Relaxed structures from a DFT study of CHOH adsorbed on Ru(0001) precovered with 1.3 cod per nm²

They can include metastable forms and reference structures, such as a clean host or a free molecule. Learned potentials proposed many of the starting structures, and made any amorphous part.

A slab (C17H26ORu100), relaxed in rev-vdW-DF2 with the first 50 atoms held:
144
Lattice="13.5531 0 0 -6.7765 11.7373 0 0 0 25" pbc="T T F"
Ru 0 1.565 6
Ru 2.711 1.565 6
Ru 5.421 1.565 6
Ru 8.132 1.565 6
Ru 10.842 1.565 6
Ru -1.355 3.912 6
Ru 1.355 3.912 6
Ru 4.066 3.912 6
Ru 6.777 3.912 6
Ru 9.487 3.912 6
Ru -2.711 6.26 6
Ru 0 6.26 6
Ru 2.711 6.26 6
Ru 5.421 6.26 6
Ru 8.132 6.26 6
Ru -4.066 8.607 6
Ru -1.355 8.607 6
Ru 1.355 8.607 6
Ru 4.066 8.607 6
Ru 6.776 8.607 6
Ru -5.421 10.955 6
Ru -2.711 10.955 6
Ru 0 10.955 6
Ru 2.711 10.955 6
Ru 5.421 10.955 6
Ru 1.355 0.782 8.138
Ru 4.066 0.782 8.138
Ru 6.777 0.782 8.138
Ru 9.487 0.782 8.138
Ru 12.198 0.782 8.138
Ru 0 3.13 8.138
Ru 2.711 3.13 8.138
Ru 5.421 3.13 8.138
Ru 8.132 3.13 8.138
Ru 10.843 3.13 8.138
Ru -1.355 5.477 8.138
Ru 1.355 5.477 8.138
Ru 4.066 5.477 8.138
Ru 6.777 5.477 8.138
Ru 9.487 5.477 8.138
Ru -2.711 7.825 8.138
Ru 0 7.825 8.138
Ru 2.711 7.825 8.138
Ru 5.421 7.825 8.138
Ru 8.132 7.825 8.138
Ru -4.066 10.172 8.138
Ru -1.355 10.172 8.138
Ru 1.355 10.172 8.138
Ru 4.066 10.172 8.138
Ru 6.777 10.172 8.138
Ru 1.339 8.619 10.224
Ru 8.136 1.546 10.257
Ru 0.003 1.58 10.257
Ru 2.701 1.561 10.271
Ru 5.426 1.572 10.263
Ru 10.843 1.573 10.261
Ru -1.341 3.888 10.268
Ru 1.334 3.896 10.265
Ru 4.079 3.91 10.284
Ru 6.781 3.924 10.274
Ru 9.48 3.92 10.279
Ru 5.436 6.245 10.264
Ru 8.119 6.246 10.271
Ru -2.704 6.263 10.269
Ru 0.009 6.258 10.277
Ru 2.713 6.264 10.292
Ru -4.068 8.602 10.269
Ru -1.353 8.615 10.271
Ru 4.049 8.612 10.29
Ru 6.784 8.599 10.274
Ru -0.005 10.949 10.28
Ru 2.719 10.944 10.277
Ru 5.423 10.946 10.254
Ru -5.422 10.958 10.264
Ru -2.713 10.956 10.261
Ru 1.401 0.728 12.323
Ru 6.778 0.745 12.33
Ru 4.097 0.774 12.324
Ru 9.46 0.762 12.321
Ru 5.384 3.075 12.329
Ru -1.378 5.54 12.321
Ru 1.329 5.461 12.339
Ru 4.092 5.454 12.347
Ru -2.676 7.83 12.332
Ru 5.452 7.865 12.347
Ru 8.166 7.884 12.327
Ru -4.074 10.17 12.33
Ru -1.403 10.197 12.333
Ru 4.119 10.203 12.328
Ru 6.797 10.167 12.313
Ru 12.193 0.75 12.354
Ru 2.724 3.072 12.367
Ru 8.148 3.09 12.351
Ru 10.851 3.135 12.35
Ru 9.503 5.515 12.367
Ru -0.056 7.81 12.383
Ru 1.363 10.239 12.402
Ru 2.74 7.798 12.47
Ru 0 3.145 12.829
Ru 6.784 5.461 12.827
C 1.33 8.627 13.626
H 3.227 7.517 13.982
H 11.994 0.822 14.198
H 10.92 2.822 14.249
H 8.369 3.159 14.183
H 2.711 3.401 14.231
H 9.484 5.158 14.221
H 1.579 5.399 14.184
H 5.27 7.768 14.214
C -0.799 1.712 14.325
C 7.626 4.066 14.325
C 0.85 4.496 14.346
H 4.18 5.751 14.258
C 6.007 6.874 14.347
C -1.502 2.978 14.42
C 1.571 3.24 14.399
C 8.346 5.324 14.394
C 5.305 5.611 14.437
H 0.681 0.304 14.915
H 7.509 8.26 14.935
H 6.145 2.681 14.963
H -0.601 5.897 15.005
O 1.215 8.646 14.986
H 0.441 9.206 15.203
C 0.255 1.243 15.314
C 6.601 3.611 15.35
C 7.067 7.328 15.336
C -0.173 4.948 15.374
C 1.389 2.253 15.547
C -1.3 3.93 15.597
C 5.504 4.651 15.607
C 8.182 6.297 15.557
H 2.332 1.702 15.69
H 9.136 6.828 15.707
H 4.554 4.132 15.812
H -2.241 4.471 15.787
H -0.231 0.973 16.273
H 7.112 3.334 16.293
H 0.336 5.19 16.328
H 6.587 7.604 16.296
H 1.214 2.829 16.474
H -1.106 3.323 16.499
H 5.731 5.246 16.509
H 7.999 5.712 16.476

A slab (C17H26ORu100), relaxed in rev-vdW-DF2 with the first 50 atoms held:
144
Lattice="13.5531 0 0 -6.7765 11.7373 0 0 0 25" pbc="T T F"
Ru 0 1.565 6
Ru 2.711 1.565 6
Ru 5.421 1.565 6
Ru 8.132 1.565 6
Ru 10.842 1.565 6
Ru -1.355 3.912 6
Ru 1.355 3.912 6
Ru 4.066 3.912 6
Ru 6.777 3.912 6
Ru 9.487 3.912 6
Ru -2.711 6.26 6
Ru 0 6.26 6
Ru 2.711 6.26 6
Ru 5.421 6.26 6
Ru 8.132 6.26 6
Ru -4.066 8.607 6
Ru -1.355 8.607 6
Ru 1.355 8.607 6
Ru 4.066 8.607 6
Ru 6.776 8.607 6
Ru -5.421 10.955 6
Ru -2.711 10.955 6
Ru 0 10.955 6
Ru 2.711 10.955 6
Ru 5.421 10.955 6
Ru 1.355 0.782 8.138
Ru 4.066 0.782 8.138
Ru 6.777 0.782 8.138
Ru 9.487 0.782 8.138
Ru 12.198 0.782 8.138
Ru 0 3.13 8.138
Ru 2.711 3.13 8.138
Ru 5.421 3.13 8.138
Ru 8.132 3.13 8.138
Ru 10.843 3.13 8.138
Ru -1.355 5.477 8.138
Ru 1.355 5.477 8.138
Ru 4.066 5.477 8.138
Ru 6.777 5.477 8.138
Ru 9.487 5.477 8.138
Ru -2.711 7.825 8.138
Ru 0 7.825 8.138
Ru 2.711 7.825 8.138
Ru 5.421 7.825 8.138
Ru 8.132 7.825 8.138
Ru -4.066 10.172 8.138
Ru -1.355 10.172 8.138
Ru 1.355 10.172 8.138
Ru 4.066 10.172 8.138
Ru 6.777 10.172 8.138
Ru 5.402 1.548 10.275
Ru 0.003 1.566 10.271
Ru 2.721 1.553 10.268
Ru 8.135 1.555 10.277
Ru 10.838 1.55 10.273
Ru -1.355 3.914 10.261
Ru 1.341 3.921 10.27
Ru 4.073 3.91 10.265
Ru 6.781 3.913 10.269
Ru 9.484 3.923 10.266
Ru 2.71 6.247 10.254
Ru 8.139 6.246 10.257
Ru -2.719 6.257 10.258
Ru 0.011 6.267 10.275
Ru 5.422 6.263 10.253
Ru -4.058 8.609 10.272
Ru -1.349 8.595 10.264
Ru 1.352 8.612 10.261
Ru 4.065 8.628 10.267
Ru 6.764 8.603 10.28
Ru 2.728 10.937 10.265
Ru 5.406 10.944 10.264
Ru -5.412 10.959 10.274
Ru -2.709 10.971 10.276
Ru -0.011 10.963 10.278
Ru 9.465 0.839 12.322
Ru 8.152 3.095 12.319
Ru -0.042 3.154 12.322
Ru 5.454 3.191 12.322
Ru 10.843 3.156 12.321
Ru -1.364 5.476 12.334
Ru 1.365 5.476 12.324
Ru 4.108 5.476 12.312
Ru -2.692 7.821 12.321
Ru -0.029 7.804 12.321
Ru 5.431 7.789 12.316
Ru 8.15 7.84 12.335
Ru -4.101 10.132 12.321
Ru 1.379 0.773 12.363
Ru 6.783 0.822 12.365
Ru 12.177 0.825 12.35
Ru 2.734 3.169 12.357
Ru 6.758 5.445 12.43
Ru 9.503 5.44 12.43
Ru 2.706 7.785 12.354
Ru -1.348 10.132 12.357
Ru 6.787 10.134 12.356
Ru 1.358 10.177 12.353
Ru 4.074 0.776 12.825
Ru 4.073 10.17 12.819
C 8.119 5.757 13.941
H 12.424 0.727 14.189
H 1.382 1.117 14.215
H 2.474 3.117 14.177
H 2.505 7.868 14.194
H 1.423 9.863 14.24
H -1.174 10.242 14.216
H 6.763 10.45 14.216
H 6.712 0.51 14.251
C 3.232 2.211 14.314
C 3.264 8.761 14.32
C -1.912 11.142 14.348
C 4.91 11.558 14.327
C 5.579 0.666 14.419
C 2.524 0.949 14.389
C 2.557 10.026 14.405
C 5.621 10.296 14.387
O 8.132 7.154 14.47
H 8.12 5.075 14.809
H 9.05 7.324 14.778
H 4.753 7.362 14.917
H 10.225 1.215 14.982
H 4.688 3.615 14.968
H -3.407 9.766 14.958
C 4.26 2.666 15.338
C 4.319 8.299 15.314
C 10.656 0.268 15.352
C -2.964 10.7 15.351
C 5.442 9.318 15.546
C 5.393 1.653 15.567
C 2.754 10.986 15.575
C -4.075 11.734 15.57
H 6.337 2.202 15.713
H 6.387 8.774 15.7
H -5.026 11.209 15.755
H 1.812 11.528 15.756
H 11.162 0.511 16.308
H 3.75 2.908 16.292
H 3.832 8.025 16.271
H -2.479 10.433 16.312
H 2.901 0.599 16.474
H 5.219 1.077 16.494
H 5.257 9.902 16.466
H 2.944 10.386 16.483

A slab (C17H26ORu100), relaxed in rev-vdW-DF2 with the first 50 atoms held:
144
Lattice="13.5531 0 0 -6.7765 11.7373 0 0 0 25" pbc="T T F"
Ru 0 1.565 6
Ru 2.711 1.565 6
Ru 5.421 1.565 6
Ru 8.132 1.565 6
Ru 10.842 1.565 6
Ru -1.355 3.912 6
Ru 1.355 3.912 6
Ru 4.066 3.912 6
Ru 6.777 3.912 6
Ru 9.487 3.912 6
Ru -2.711 6.26 6
Ru 0 6.26 6
Ru 2.711 6.26 6
Ru 5.421 6.26 6
Ru 8.132 6.26 6
Ru -4.066 8.607 6
Ru -1.355 8.607 6
Ru 1.355 8.607 6
Ru 4.066 8.607 6
Ru 6.776 8.607 6
Ru -5.421 10.955 6
Ru -2.711 10.955 6
Ru 0 10.955 6
Ru 2.711 10.955 6
Ru 5.421 10.955 6
Ru 1.355 0.782 8.138
Ru 4.066 0.782 8.138
Ru 6.777 0.782 8.138
Ru 9.487 0.782 8.138
Ru 12.198 0.782 8.138
Ru 0 3.13 8.138
Ru 2.711 3.13 8.138
Ru 5.421 3.13 8.138
Ru 8.132 3.13 8.138
Ru 10.843 3.13 8.138
Ru -1.355 5.477 8.138
Ru 1.355 5.477 8.138
Ru 4.066 5.477 8.138
Ru 6.777 5.477 8.138
Ru 9.487 5.477 8.138
Ru -2.711 7.825 8.138
Ru 0 7.825 8.138
Ru 2.711 7.825 8.138
Ru 5.421 7.825 8.138
Ru 8.132 7.825 8.138
Ru -4.066 10.172 8.138
Ru -1.355 10.172 8.138
Ru 1.355 10.172 8.138
Ru 4.066 10.172 8.138
Ru 6.777 10.172 8.138
Ru 2.702 1.568 10.244
Ru 1.35 8.617 10.246
Ru 0.006 1.575 10.252
Ru 5.409 1.577 10.28
Ru 8.128 1.567 10.267
Ru 10.853 1.578 10.271
Ru -1.347 3.904 10.266
Ru 1.36 3.9 10.275
Ru 4.052 3.902 10.271
Ru 6.778 3.915 10.271
Ru 9.491 3.905 10.267
Ru -2.71 6.267 10.282
Ru 0.006 6.272 10.268
Ru 2.71 6.265 10.273
Ru 5.426 6.264 10.281
Ru 8.138 6.274 10.262
Ru -4.091 8.604 10.274
Ru -1.347 8.619 10.281
Ru 4.062 8.613 10.272
Ru 6.803 8.603 10.272
Ru -5.421 10.947 10.277
Ru 2.705 10.947 10.271
Ru -2.705 10.965 10.284
Ru 0.002 10.95 10.274
Ru 5.413 10.973 10.264
Ru 1.344 0.788 12.311
Ru 4.08 0.782 12.339
Ru 6.785 0.787 12.34
Ru 9.485 0.784 12.332
Ru 12.174 0.766 12.311
Ru 8.13 3.082 12.33
Ru 10.794 3.128 12.323
Ru 5.464 3.156 12.322
Ru -1.348 5.48 12.326
Ru 1.366 5.47 12.316
Ru 4.087 5.476 12.331
Ru -2.636 7.837 12.328
Ru 5.375 7.833 12.33
Ru -1.371 10.207 12.338
Ru 4.08 10.223 12.325
Ru 6.752 5.49 12.368
Ru 9.533 5.478 12.36
Ru -0.057 7.827 12.399
Ru 2.746 7.827 12.416
Ru -4.024 10.152 12.363
Ru 1.355 10.244 12.416
Ru 6.736 10.18 12.352
Ru 2.727 3.145 12.478
Ru -0.034 3.154 12.47
Ru 8.131 7.83 12.828
H 4.032 7.037 13.489
C 1.369 8.64 13.632
H 1.208 0.468 14.231
H 7.047 5.32 14.217
H 9.321 5.272 14.18
H 1.477 5.891 14.206
H 6.919 10.286 14.211
C -0.098 4.308 14.345
C 8.922 6.381 14.319
C 7.333 9.201 14.348
H -4.318 10.229 14.254
H 3.689 1.372 14.415
C 2.781 2.033 14.374
H -1.012 4.97 14.375
C 7.474 6.398 14.382
C -4.77 9.181 14.421
C -0.439 2.932 14.599
C 3.116 3.413 14.611
H -1.522 2.774 14.713
H 4.198 3.571 14.735
C 1.595 1.276 14.941
C 1.083 5.075 14.906
H -2.689 6.942 14.97
O 1.315 8.604 14.996
H 5.389 8.661 15.024
C -3.723 7.037 15.347
H 0.832 9.401 15.3
C 6.429 8.525 15.366
C 0.346 1.976 15.483
C 2.323 4.381 15.474
C 6.717 7.027 15.549
C -4.034 8.521 15.584
H 3.011 5.204 15.738
H 0.681 5.751 15.688
H 5.763 6.491 15.677
H 1.99 0.626 15.75
H -0.349 1.161 15.753
H -3.09 9.062 15.757
H 9.79 6.469 16.298
H 6.504 9.057 16.336
H 0.593 2.478 16.435
H 2.067 3.895 16.433
H 7.299 6.851 16.471
H -4.643 8.651 16.495

A slab (C17H26ORu100), relaxed in rev-vdW-DF2 with the first 50 atoms held:
144
Lattice="13.5531 0 0 -6.7765 11.7373 0 0 0 25" pbc="T T F"
Ru 0 1.565 6
Ru 2.711 1.565 6
Ru 5.421 1.565 6
Ru 8.132 1.565 6
Ru 10.842 1.565 6
Ru -1.355 3.912 6
Ru 1.355 3.912 6
Ru 4.066 3.912 6
Ru 6.777 3.912 6
Ru 9.487 3.912 6
Ru -2.711 6.26 6
Ru 0 6.26 6
Ru 2.711 6.26 6
Ru 5.421 6.26 6
Ru 8.132 6.26 6
Ru -4.066 8.607 6
Ru -1.355 8.607 6
Ru 1.355 8.607 6
Ru 4.066 8.607 6
Ru 6.776 8.607 6
Ru -5.421 10.955 6
Ru -2.711 10.955 6
Ru 0 10.955 6
Ru 2.711 10.955 6
Ru 5.421 10.955 6
Ru 1.355 0.782 8.138
Ru 4.066 0.782 8.138
Ru 6.777 0.782 8.138
Ru 9.487 0.782 8.138
Ru 12.198 0.782 8.138
Ru 0 3.13 8.138
Ru 2.711 3.13 8.138
Ru 5.421 3.13 8.138
Ru 8.132 3.13 8.138
Ru 10.843 3.13 8.138
Ru -1.355 5.477 8.138
Ru 1.355 5.477 8.138
Ru 4.066 5.477 8.138
Ru 6.777 5.477 8.138
Ru 9.487 5.477 8.138
Ru -2.711 7.825 8.138
Ru 0 7.825 8.138
Ru 2.711 7.825 8.138
Ru 5.421 7.825 8.138
Ru 8.132 7.825 8.138
Ru -4.066 10.172 8.138
Ru -1.355 10.172 8.138
Ru 1.355 10.172 8.138
Ru 4.066 10.172 8.138
Ru 6.777 10.172 8.138
Ru 1.358 3.898 10.246
Ru 0.011 1.569 10.276
Ru 2.71 1.566 10.277
Ru 5.421 1.558 10.264
Ru 8.135 1.569 10.265
Ru 10.848 1.55 10.272
Ru -1.347 3.916 10.266
Ru 4.057 3.912 10.264
Ru 6.797 3.907 10.271
Ru 9.487 3.935 10.261
Ru -2.733 6.245 10.262
Ru 2.716 6.245 10.284
Ru 5.424 6.247 10.258
Ru 0.008 6.261 10.266
Ru 8.15 6.257 10.261
Ru -4.063 8.6 10.271
Ru -1.355 8.607 10.262
Ru 1.362 8.609 10.274
Ru 4.078 8.633 10.274
Ru 6.781 8.609 10.279
Ru -2.705 10.945 10.276
Ru 2.725 10.946 10.265
Ru 5.413 10.935 10.279
Ru -5.412 10.951 10.269
Ru 0.001 10.952 10.268
Ru 1.374 0.75 12.334
Ru 4.073 0.778 12.338
Ru 6.751 0.81 12.321
Ru 12.24 0.839 12.323
Ru 5.408 3.102 12.321
Ru 8.1 3.068 12.322
Ru 10.856 3.121 12.35
Ru 6.759 5.422 12.347
Ru -1.367 5.511 12.328
Ru 4.116 5.459 12.323
Ru -0.001 7.832 12.339
Ru 2.699 7.773 12.33
Ru 5.384 7.798 12.336
Ru -2.683 7.879 12.323
Ru -4.049 10.19 12.331
Ru -1.35 10.154 12.331
Ru 9.51 0.793 12.355
Ru -0.029 3.082 12.392
Ru 2.776 3.093 12.418
Ru 1.354 5.508 12.415
Ru 8.184 7.842 12.358
Ru 1.348 10.146 12.368
Ru 6.808 10.191 12.37
Ru 9.509 5.48 12.83
Ru 4.072 10.146 12.825
H 1.333 7.028 13.485
C 1.383 3.899 13.626
H 9.241 0.732 14.177
H -1.323 5.301 14.197
H 6.696 5.683 14.181
H 7.889 7.658 14.214
H 5.572 7.883 14.193
H 1.356 10.482 14.218
H 11.081 3.348 14.254
C 7.851 5.498 14.321
C 4.849 8.787 14.349
H 6.714 9.874 14.264
C 3.221 11.565 14.318
C 10.365 4.235 14.425
C -2.463 5.488 14.35
C 8.587 6.745 14.392
C 5.582 10.037 14.421
C 2.502 10.308 14.382
H 11.463 1.222 14.972
H 7.376 3.532 14.969
O 1.315 3.877 14.988
H 3.412 7.374 15.032
H -2.006 7.473 14.956
C 11.025 0.279 15.345
H 1.807 3.088 15.302
C 7.977 4.38 15.344
C -2.598 6.625 15.347
C 3.816 8.342 15.372
C 9.421 3.916 15.58
C -4.048 7.078 15.566
C 2.663 9.342 15.554
C 5.381 11.008 15.579
H -4.063 8.167 15.727
H 1.722 8.786 15.682
H 6.321 11.557 15.746
H 9.423 2.829 15.754
H 10.518 0.524 16.3
H 7.506 4.692 16.298
H -2.124 6.337 16.307
H 4.318 8.146 16.341
H 9.834 4.375 16.495
H 9.084 6.618 16.477
H 2.804 9.937 16.473
H 5.194 10.418 16.493

A slab (C16H24Ru100), relaxed in rev-vdW-DF2 with the first 50 atoms held:
140
Lattice="13.5531 0 0 -6.7765 11.7373 0 0 0 25" pbc="T T F"
Ru 0 1.565 6
Ru 2.711 1.565 6
Ru 5.421 1.565 6
Ru 8.132 1.565 6
Ru 10.842 1.565 6
Ru -1.355 3.912 6
Ru 1.355 3.912 6
Ru 4.066 3.912 6
Ru 6.777 3.912 6
Ru 9.487 3.912 6
Ru -2.711 6.26 6
Ru 0 6.26 6
Ru 2.711 6.26 6
Ru 5.421 6.26 6
Ru 8.132 6.26 6
Ru -4.066 8.607 6
Ru -1.355 8.607 6
Ru 1.355 8.607 6
Ru 4.066 8.607 6
Ru 6.776 8.607 6
Ru -5.421 10.955 6
Ru -2.711 10.955 6
Ru 0 10.955 6
Ru 2.711 10.955 6
Ru 5.421 10.955 6
Ru 1.355 0.782 8.138
Ru 4.066 0.782 8.138
Ru 6.777 0.782 8.138
Ru 9.487 0.782 8.138
Ru 12.198 0.782 8.138
Ru 0 3.13 8.138
Ru 2.711 3.13 8.138
Ru 5.421 3.13 8.138
Ru 8.132 3.13 8.138
Ru 10.843 3.13 8.138
Ru -1.355 5.477 8.138
Ru 1.355 5.477 8.138
Ru 4.066 5.477 8.138
Ru 6.777 5.477 8.138
Ru 9.487 5.477 8.138
Ru -2.711 7.825 8.138
Ru 0 7.825 8.138
Ru 2.711 7.825 8.138
Ru 5.421 7.825 8.138
Ru 8.132 7.825 8.138
Ru -4.066 10.172 8.138
Ru -1.355 10.172 8.138
Ru 1.355 10.172 8.138
Ru 4.066 10.172 8.138
Ru 6.777 10.172 8.138
Ru 0.004 1.566 10.271
Ru 2.724 1.551 10.271
Ru 5.403 1.552 10.272
Ru 8.135 1.566 10.276
Ru 10.837 1.555 10.273
Ru -1.354 3.913 10.264
Ru 1.342 3.92 10.27
Ru 4.074 3.907 10.27
Ru 6.78 3.908 10.271
Ru 9.486 3.919 10.269
Ru 2.713 6.247 10.254
Ru -2.715 6.258 10.275
Ru 0.01 6.268 10.275
Ru 5.42 6.263 10.265
Ru 8.138 6.257 10.267
Ru -4.06 8.609 10.265
Ru -1.351 8.591 10.264
Ru 1.353 8.612 10.261
Ru 4.067 8.626 10.261
Ru 6.767 8.605 10.271
Ru 2.728 10.938 10.269
Ru 5.404 10.942 10.262
Ru -5.413 10.953 10.28
Ru -2.707 10.97 10.273
Ru -0.008 10.964 10.279
Ru 9.46 0.846 12.324
Ru 8.156 3.133 12.332
Ru -0.04 3.153 12.323
Ru 5.46 3.192 12.327
Ru 10.841 3.151 12.322
Ru -1.339 5.475 12.336
Ru 1.368 5.474 12.324
Ru 4.087 5.475 12.313
Ru 6.765 5.481 12.33
Ru 9.484 5.479 12.336
Ru -2.713 7.796 12.33
Ru -0.028 7.81 12.321
Ru 5.469 7.77 12.325
Ru 8.153 7.817 12.324
Ru -4.103 10.117 12.325
Ru 1.378 0.768 12.361
Ru 6.785 0.824 12.368
Ru 12.176 0.825 12.351
Ru 2.733 3.17 12.358
Ru 2.707 7.79 12.352
Ru -1.344 10.137 12.354
Ru 6.79 10.117 12.364
Ru 1.36 10.18 12.352
Ru 4.07 0.777 12.818
Ru 4.07 10.177 12.82
H 6.713 0.498 14.248
H 12.418 0.734 14.185
H 1.383 1.113 14.212
H 2.48 3.111 14.181
H 2.512 7.87 14.191
H 1.422 9.862 14.239
H -1.171 10.228 14.205
H 6.764 10.462 14.222
C 3.236 2.204 14.314
C 3.268 8.767 14.319
C -1.912 11.13 14.333
C 4.905 11.561 14.325
C 5.579 0.653 14.413
C 2.526 0.943 14.385
C 2.556 10.029 14.405
C 5.623 10.304 14.39
H 4.749 7.369 14.929
H -3.419 9.751 14.93
H 10.217 1.218 14.976
H 4.708 3.596 14.956
C 10.651 0.272 15.349
C 4.269 2.655 15.334
C 4.316 8.309 15.319
C -2.97 10.68 15.329
C 5.442 9.328 15.55
C 5.39 1.631 15.569
C 2.751 10.989 15.575
C -4.073 11.721 15.561
H 6.336 2.171 15.73
H 6.388 8.785 15.705
H -5.026 11.2 15.748
H 1.807 11.528 15.759
H 11.155 0.52 16.305
H 3.764 2.911 16.286
H 3.825 8.044 16.277
H -2.487 10.399 16.287
H 2.911 0.58 16.466
H 5.199 1.048 16.487
H 5.258 9.912 16.469
H 2.944 10.389 16.482
